## pristine (1̄11) facet of monoclinic-phase ZrO₂, ordered monolayer of the thiol C10H5F17S (R-SH → RS* + H*, R = 1H,1H,2H,2H-perfluorodecyl, H* on a surface anion), 3.38 × 10¹⁴ molecules/cm², 3 per cell
r2SCAN+rVV10 on rev-vdW-DF2 geometries results
remark: not checked against measurements; protons moved, so the layer isn't quite the equation's product
monolayer formation energy per molecule from the uncoated substrate and the vapor (negative values favorable): -2.13 eV

## bare Ru(0001), ordered monolayer of the sulfonic acid C12H26O3S (R-SO3H → RSO3* + ½ H2, R = dodecyl), 4.54 molecules per nm², 2 per cell
rev-vdW-DF2 results
remark: not checked against measurements
monolayer formation energy per molecule from the uncoated substrate and the vapor (negative values favorable): -2.75 eV
areal reaction energy ΔE/A (uncoated surface and gas as reference, ΔE < 0 favorable): -12.5 eV/nm²
bare-surface work function Φ0: 5.34 eV

## bare monoclinic HfO2(-111), ordered monolayer of the amine C8H19N (R-NH2 → RNH2*, R = octyl), 2.29 molecules per nm², 1 per cell
BEEF-vdW on rev-vdW-DF2 geometries results
remark: not checked against measurements
monolayer formation energy per molecule from the uncoated substrate and the vapor (negative values favorable): -1.57 eV

## clean Ta(110), ordered monolayer of the thiol C6H6S (R-SH → RS* + ½ H2, R = phenyl), 5.21 × 10¹⁴ molecules/cm², 2 per cell
r2SCAN+rVV10 on rev-vdW-DF2 geometries results
remark: not checked against measurements
monolayer formation energy per molecule from the uncoated substrate and the vapor (negative values favorable): -3.21 eV
bare-surface work function Φ0: 5.02 eV

## clean Cu(111), ordered monolayer of the phosphonic acid C18H39O3P (R-PO(OH)2 → RPO3H* + ½ H2, R = octadecyl), 5.21 × 10¹⁴ molecules/cm², 2 per cell
rev-vdW-DF2 results
remark: not checked against measurements
monolayer formation energy per molecule from the uncoated substrate and the vapor (negative values favorable): -2.75 eV
areal reaction energy ΔE/A (uncoated surface and gas as reference, ΔE < 0 favorable): -14.3 eV/nm²
bare-surface work function Φ0: 5.08 eV

## bare W(110), ordered monolayer of the amine C12H27N (R-NH2 → RNH2*, R = dodecyl), 4.04 molecules per nm², 2 per cell
rev-vdW-DF2 results
remark: not checked against measurements
monolayer formation energy per molecule from the uncoated substrate and the vapor (negative values favorable): -2.08 eV
areal reaction energy ΔE/A (uncoated surface and gas as reference, ΔE < 0 favorable): -8.4 eV/nm²
bare-surface work function Φ0: 5.12 eV

## OH-covered (0001) face of α-Al₂O₃ bearing 15.3 bridging OH groups per square nanometre, ordered monolayer of the silanetriol C11H26O3Si (O-H* + R-Si(OH)3 → O-Si(OH)2R* + H2O, R = undecyl), 3.41 × 10¹⁴ molecules/cm², 2 per cell
r2SCAN+rVV10 on rev-vdW-DF2 geometries results
remark: not checked against measurements; the silanes aren't cross-linked
monolayer formation energy per molecule from the uncoated substrate and the vapor (negative values favorable): -1.25 eV

## clean Au(111), ordered monolayer of the thiol C11H24S (R-SH → RS* + ½ H2, R = undecyl), 5.49 × 10¹⁴ molecules/cm², 2 per cell
rev-vdW-DF2 results
remark: not checked against measurements; without the metal adatoms that real thiolates bind; without the herringbone reconstruction
monolayer formation energy per molecule from the uncoated substrate and the vapor (negative values favorable): -1.27 eV
areal reaction energy ΔE/A (uncoated surface and gas as reference, ΔE < 0 favorable): -7.0 eV/nm²